Simulation summary

Q: What does SevenNet-0 (machine-learned potential) give for a neutral W vacancy (site 3 of 3) in NbW3Se6Te2 (space group Pm) (24-atom cell, from the pure elements) (remark: doubtful: it includes the strain energy of another functional's geometry)?
A: The formation energy is 2.27 eV.

Task: estimate the GGA-PBEsol result for Zn_Te⁰ (site 5 of 6) in cadmium mercury zinc telluride Cd4HgZnTe6 (space group No. 8) (36-atom supercell, referenced to the pure elements).
Answer: formation energy 2.56 eV